Computed values

LuAlO3 in Pnma by r²SCAN -> crystallographic density D_x 8.37 g cm⁻³, energy relative to competing phases 8 meV per atom, cohesive energy (E_coh) 6.90 eV/atom [experiment: density 8.34 g/cm³ (perovskite, single crystal)]
Co1 Cu1 Sn2 Y2 in P2₁/m, no. 11 by r²SCAN -> V/N 21.2 Å³/atom